## clean Si(001)-(2×1) surface, band of the antisymmetric deformation of SiH3 bonded to Si (2 modes per cell) at the reacting site after the step Si2H6(g) → Si2H5* + H* (at neighbouring atoms of two dimers in one row (bare Si and bare Ge)), 2.4 nm² cell
rev-vdW-DF2 results
remark: the product may have lower forms
intensity-weighted mean harmonic frequency: 899 cm^-1

## gas-phase ion-pair formation e⁻ + SiPh(OMe) → Si(OMe)⁺ + Ph⁻ + e⁻
PBE0-D3(BJ)//ωB97X-D3(BJ) results
remark: not checked against measurements
thermodynamic threshold energy at 0 K: 9.01 eV

## gas-phase reaction Hf(MeCp)2(CH3)2 + Si(NH2)4 → Hf(NHSi(NH2)3)(MeCp)2(CH3) + CH4, second reactant: a molecular model of an amino group; surface modeled: silicon nitride
PW6B95-D3(BJ)//ωB97X-D3(BJ) results
remark: not checked against measurements
reaction enthalpy ΔH_r (298 K): -120.1 kJ mol⁻¹

## gas-phase ion-pair formation e⁻ + Ni(CO)(PMe3) → Ni(PMe3)⁻ (as loosely held pieces) + CO⁺ + e⁻
PBE0-D3(BJ)//ωB97X-D3(BJ) results
remark: not checked against measurements; the double hybrid and the other functionals disagree
thermodynamic threshold energy at 0 K: 16.02 eV

## gaseous Rh(Me-amd)2, name: bis(N,N'-dimethylacetamidinato)rhodium
PBE0-D3(BJ)//ωB97X-D3(BJ) results
remark: not checked against measurements
vertical ionization energy: 6.24 eV
vertical electron affinity: 0.25 eV
adiabatic electron affinity (EA_a): 0.44 eV
VDE (anion): 0.66 eV

## wurtzite GaN with La on 8.33% of the cation sites, (0001) film at +2% biaxial strain, one quasi-random Ga44La4N48 cell, uniform polarization reversal through the layered hexagonal structure
DFT (r2SCAN) results
remark: not checked against measurements
energy barrier for polarization reversal: 427.8 meV per formula unit
energy of the polarization-reversed state with respect to the starting state, for a fixed dopant arrangement: 1.3 meV per formula unit
P_sp (half the switching charge along c): 118.4 μC/cm²

## low-density non-crystalline InGaZnO4 (mass density 5.24 g/cm³), O atom (bonded to 2 In and 1 Zn; 3.16 Å from the defect) at an O vacancy (charge +2; the missing O was bonded to 1 In and 2 Ga; nearest metals Ga at 1.9 Å, Ga at 2.2 Å, In at 2.7 Å, Ga at 3.2 Å and Zn at 3.5 Å)
LAK on r2SCAN geometries results
remark: such values missed their lab check; a learned potential made the glass
C_Q(¹⁷O): 5.13 MHz

## gas-phase reaction SnH3F → SnH2 + HF
ωB97M(2)//PBE0-D3(BJ) results
remark: not checked against measurements
ΔrH(298 K): 134.6 kJ mol⁻¹

## SiCl3F/TaSi2(10-12) (Si-terminated)
rev-vdW-DF2 results
remark: this method missed its lab check
adsorption energy E_ads (negative = bound): -0.40 eV
formation energy relative to HF(g), SiH4(g), HCl(g) and H2(g): -4.03 eV

## gas-phase dissociative ionization e⁻ + ZrCl4(SMe2) → ZrCl3(SMe2)⁺ + Cl + 2 e⁻
ωB97M-V//ωB97X-D3(BJ) results
remark: not checked against measurements
thermodynamic threshold energy at 0 K: 10.87 eV

## t-Hf0.5Zr0.5O2 (001) slab in vacuum (P42/nmc, 8 cation layers), indexed on a 3.6 × 3.6 × 5.2 Å cell, Hf and Zr in alternate planes, bare
one-shot HSE06 on r2SCAN+rVV10 orbitals and geometries results
remark: this method missed its lab check; the k-mesh can miss a band edge
ionization energy from the bulk VBM averaged over both surfaces: 8.97 eV

## the reaction CH3OH* → CH3O* + H* on Al-terminated γ-TiAl(110)
harmonic transition-state theory on r2SCAN+rVV10//rev-vdW-DF2 results
remark: the same calculation in rev-vdW-DF2 missed its lab check on barriers; the slab's lower magnetic state isn't used
log10(k_f/s⁻¹) at 200 °C: 10.2
log10(k_f/s⁻¹) at 300 °C: 10.7
log10(k_f/s⁻¹) at 400 °C: 11.0
lg(k_rev/s⁻¹) at 300 °C, site-normalised, unit coverages: -0.8
log10 of the reaction probability per incident gas molecule at 300 °C: 0.0

## single Rh atom on freestanding pristine monolayer MoS2 in the 1H phase, where it lands
r2SCAN+rVV10 results
remark: this method missed its lab check
magnitude of z relative to the sheet midplane: 2.72 Å

## a-InGaZnO (In:Ga:Zn = 2:1:1), In atom (bonded to 6 O; 3.97 Å from the defect) at an O vacancy (charge +2; the missing O was bonded to 2 Ga and 1 Zn; nearest metals Zn at 2.0 Å, Ga at 2.2 Å, Ga at 2.3 Å, Ga at 2.5 Å and Ga at 3.3 Å)
HSE06 on r2SCAN geometries results
remark: such values missed their lab check, which had only other elements; a learned potential made the glass
C_Q (e²qQ/h) of ¹¹⁵In: 217 MHz

## lone Cu adatom on the Zr-alloyed Co(0001) surface, with Zr in 25% of top-layer sites
RPBE results
remark: the added element's arrangement is assumed
adatom–Co bond length (shortest) at the most stable site: 2.46 Å
elevation above the unadsorbed surface's outermost atom at the energetically lowest site: 1.29 Å
Bader charge in the most favourable adsorption site: -0.35 e
abs(μ_spin) on the adatom (Hirshfeld, lowest site): 0.01 μ_B

## orthorhombic ScSi (Cmcm), Si monovacancy (VSi)
RPBE + dilute-defect thermodynamics with r2SCAN vibrations results
remark: the same calculation in r2SCAN missed its lab check on diffusion in compounds
log10 of the equilibrium defect concentration per lattice site at 400 °C in the stoichiometric crystal: -13.8
log10 of the equilibrium defect site fraction (per lattice site) at 400 °C, 0.2 at.% Sc excess: -2.4
log10 of the equilibrium defect site fraction (per lattice site) at 400 °C, 0.2 at.% Si excess: -21.4